Calculated properties

formula	symmetry	method	remark	result
SrMgPtGa2	Imm2, orthorhombic	r2SCAN meta-GGA	-	bulk modulus B 66 GPa
Ra2H3Cl	P-3m1	r2SCAN shifted to the HSE06 gap	-	threshold energy for direct absorption of 1 per micrometer 4.08 eV; calculated blueshift of the absorption onset from the bandgap 0.73 eV; threshold energy for direct absorption of 10 per micrometer 4.41 eV; direct-transition absorption coefficient α(589 nm) 0.00 per μm; ideal solar cell efficiency η (thickness L = 0.5 μm, direct absorption) 0.3 %
Ba3LaIr2O9	P63/mmc	HSE06 hybrid DFT	-	calculated bandgap 0.00 eV
CH4N8O4	Pc	r2SCAN+rVV10	-	calculated smallest valence-to-conduction band separation at the same k-point 3.10 eV
Mg2NiPt	I4/mmm	r2SCAN meta-GGA	metallic, and in good metals electrons carry most of the heat	Pugh ratio (K/G) 2.20; speed of longitudinal sound waves 4.69 km/s; shear wave velocity 2.50 km/s; Debye velocity 2.79 km/s; Θ_D 340 K; κ_min 0.90 W m-1 K-1
CuAg4Zn5	P4/mmm, tetragonal	r2SCAN meta-GGA	-	elastic constant C11 139 GPa; elastic constant C12 91.7 GPa; elastic constant C13 109 GPa; elastic constant C33 112 GPa; elastic constant C44 67.4 GPa; elastic constant C66 53.5 GPa
Ca2MgBi2	Cmc2_1, orthorhombic	r2SCAN+rVV10	-	c-axis hole effective mass 0.11 m_e; m_h* along b 0.63 m_e; hole mass along the a-axis 0.71 m_e
Na2Cu2(P2O7)F2	C2/c, monoclinic	r2SCAN meta-GGA	-	bulk modulus B 58 GPa
MnRhVSe4	P1	r2SCAN meta-GGA	-	magnetic moment per atom 0.00 Bohr magnetons per atom
NaOH (sodium hydroxide)	Pbcm, orthorhombic	HSE06 hybrid DFT	-	calculated smallest valence-to-conduction band separation at the same k-point 5.38 eV; calculated band gap including spin-orbit coupling 5.38 eV
ZrTaSn	P4/nmm	r2SCAN meta-GGA	-	maximum ρλ over the transport axes 30.1 ×10⁻¹⁶ Ω m²
LaCeBr5	P21/m	r2SCAN+U	-	N_V (300 K) 1.3e+20 per cm³; energy separation to the next valence band of the same spin 0.00 eV
BiMgMn2O6	R3, rhombohedral	r2SCAN+U	metallic, and in good metals electrons carry most of the heat	Pugh ratio (K/G) 3.92; speed of longitudinal sound waves 5.65 km/s; shear wave velocity 2.47 km/s; Debye velocity 2.78 km/s; Θ_D 374 K; κ_min 1.2 W m-1 K-1
Ca6MgAg2	Immm, orthorhombic	r2SCAN meta-GGA	-	elastic constant C11 42.1 GPa; elastic constant C12 19.7 GPa; elastic constant C13 18.9 GPa; elastic constant C22 36.9 GPa; elastic constant C23 18.2 GPa; elastic constant C33 40.6 GPa
InVSbF6	P3	r2SCAN+U+rVV10	-	V/N 16.1 Å3/atom
Sr3Ni4In4	I-43m, cubic	r2SCAN meta-GGA	-	absorptive part of the interband relative permittivity at 3 eV 8.5; absorptive part of the interband relative permittivity at 5 eV 4.6
US2Cl2	C2/m, monoclinic	HSE06 hybrid DFT	-	calculated bandgap 2.57 eV
La4NiPt2	C2/m, monoclinic	r2SCAN meta-GGA	-	ΔE_f -0.78 eV per atom
Tb10B2Br15	P-1, triclinic	r2SCAN+rVV10	-	elastic constant C11 74.7 GPa; elastic constant C12 14.9 GPa; elastic constant C13 13.0 GPa; elastic constant C22 54.9 GPa; elastic constant C23 25.1 GPa; elastic constant C33 59.2 GPa
TlGaO2	Ima2, orthorhombic	r2SCAN shifted to the HSE06 gap	-	static refractive index n(0) 2.24; ε_inf 5.03; real part of the complex refractive index at 589 nm 2.36; long-wavelength refractive-index anisotropy 0.152; refractive-index anisotropy at 589 nm 0.200; V-number 13
Ti6WGa5	C2/m, monoclinic	r2SCAN meta-GGA	-	ΔE_f -0.44 eV per atom
ScHf3S6	C2/m, monoclinic	r2SCAN meta-GGA	-	electron occupation of the 3d subshell per scandium atom 1.8; electron occupation of the 5d subshell per hafnium atom 2.9; electron occupation of the 3p subshell per sulfur atom 4.6; band center ε_3p − E_F of occupied S states -4.71 eV
NaCu(SO4)2	C2/m, monoclinic	r2SCAN meta-GGA	-	mean Bader charge on sodium atoms 0.92 e; mean Bader charge on copper atoms 1.58 e; mean Bader charge on sulfur atoms 4.08 e; mean Bader charge on oxygen atoms -1.33 e
MnRuP	P-62m, hexagonal	r2SCAN meta-GGA	-	maximum ρλ over the transport axes 46.8 ×10⁻¹⁶ Ω m²; current spin polarization -56 %
AgAu4Zn2Si	R-3m, rhombohedral	r2SCAN meta-GGA	-	ħω_p (intraband, unscreened) 7.23 eV; unscreened plasma energy (minimum over polarisation directions) 6.78 eV; energy of the lowest plasmon mode 11.81 eV; Q_LSP (−ε′/ε″) at 633 nm 1.3; solar absorptivity of the opaque material 20 %; visible light transmittance of a 10 nm film 25 %
MoSb4O12	I4/mmm, tetragonal	r2SCAN+U	-	energy separation to the next valence band of the same spin 0.00 eV
Sr3Pd3Zn	C2/m, monoclinic	r2SCAN meta-GGA	-	minimum Pd–Zn interatomic distance 2.57 Å; d_NN(Pd–Pd) 2.76 Å; minimum Sr–Pd interatomic distance 3.14 Å
MgB2S4O16	C2/c, monoclinic	r2SCAN meta-GGA	-	electron density-of-states effective mass 0.63 m_e; N_c at 300 K 1.3e+19 per cm³; energy separation to the next conduction band 0.56 eV; hole mass 31 m_e; hole density-of-states effective mass 20 m_e; N_V (300 K) 2.2e+21 per cm³
CsGeVCl6	P312, trigonal	r2SCAN+U+rVV10	-	chlorine electric field gradient (V_zz) -8.84 ×10²¹ V/m²; electric field gradient asymmetry η at the chlorine nucleus 0.45; abs(C_Q) for Cl 17.5 MHz; highest NQR transition frequency for Cl 9.03 MHz
BiMgO2F	P4mm, tetragonal	r2SCAN meta-GGA	-	modulus of elasticity in shear 36.1 GPa; E 91.3 GPa; Poisson's ratio (μ) 0.27; crystal density 6.64 g/cm³; B 49.2 GPa; universal anisotropy index A^U 3.1
Rb2Eu(CO3)2	R-3m, rhombohedral	r2SCAN meta-GGA	-	fully spin-polarised energy range at the top of the valence band 3.97 eV; conduction band edge splitting ΔE_c between spin channels 0.22 eV
GaSe2	Pm, monoclinic	r2SCAN+rVV10 shifted to the HSE06 gap	-	calculated blueshift of the absorption onset from the bandgap 0.25 eV; threshold energy for direct absorption of 10 per micrometer 2.94 eV; direct-transition absorption coefficient α(589 nm) 1.1 per μm; ideal solar cell efficiency η (thickness L = 0.5 μm, direct absorption) 19.6 %